1. RbNbV2O8 [Pnma]: r2SCAN+rVV10 E_form -2.7 eV/atom
2. Ba2Mn3As2Te2 [P-4m2]: DFT-r2SCAN E_form -1.1 eV/atom
3. tetragonal CaMnSi [#129]: r2SCAN+rVV10 E_form -0.5 eV/atom
4. monoclinic Na3TiCl6 [#14]: r2SCAN+U+rVV10 E_form -2.0 eV/atom